Within r²SCAN, the Ir-Rh-In compound IrRhIn2 [#225] is found to have an a-axis lattice constant of 6.430 angstrom, a ρ_calc of 13.11 g/cm3, an average nearest-neighbor distance of 2.784 angstrom and a closest atom–atom distance of 2.784 angstrom.
Within r²SCAN, S substituting for O in AgNCO [R-3] (1 in 6) is found to have a calculated largest Eg near the Fermi energy of 2.383 eV and a calculated energy gap between occupied and unoccupied states of 2.383 eV.
Neutral xenon in an interstitial position (Xe_i) in barium manganese zinc fluoride (BaMnZnF6) [#149] (supercell of 27 atoms) was studied in GW (G0W0 from r2SCAN), where its calculated largest Eg near the Fermi energy equals 6.018 eV and its calculated energy gap between occupied and unoccupied states equals 6.018 eV.
The (110) surface of Ta3Ru4Al [P4/mmm] (4.3 Å film) was studied in HSE06, where its calculated band gap Eg equals 0.00 eV.